DFT results

HSE06 gives the lithium interstitial paired with a substitutional gold impurity in Si (silicon) (charge 0, spin 1, about C3v symmetry, nucleus: Au with 4 Si at 2.36 to 2.45 Å and 1 Li at 2.48 Å, part of the defect and with the most spin) (remark: transition-metal guests' couplings missed their lab check; the ground state is unsure; the orbital term is left out, and may be large) an isotropic ¹⁹⁷Au hyperfine coupling a of -32.6 MHz and an axial ¹⁹⁷Au hyperfine coupling b (A∥ = a + 2b) of -8.48 MHz.

r²SCAN+rVV10 predicts that the etch step *TiCl + HCl(g) → *TiCl-Cl + H (on 1 O) (HCl splitting its H-Cl bond; once the site has reacted with 1 HCl) on bare tetragonal SrTiO3(001), TiO2-ended (1.21 nm² cell) (remark: the saddle covers only a later part of the step; the saddle may be that of another motion) has a zero-point correction to the activation barrier (from the adsorbed state) of 0.02 eV and a zero-point correction to the transition-state energy (relative to the separated reactants) of 0.04 eV.